First-principles data

At the r2SCAN+D4 level, ZrGeTe₄ (Cmc2₁) shows a vacuum level offset ΔE_vac between the two sides of an isolated layer of 0.00 eV.
At the r2SCAN+rVV10 level, alpha-titanium nitride iodide (Pmmn) shows a vacuum level offset ΔE_vac between the two sides of an isolated layer of 0.00 eV.
According to r2SCAN+rVV10, K3Sn5Cl3F10 (Cmcm) has a vacuum level offset ΔE_vac between the two sides of an isolated layer of 0.00 eV.
According to r2SCAN+D4, AlSbO3 (R-3) has a vacuum level offset ΔE_vac between the two sides of an isolated layer of 0.00 eV.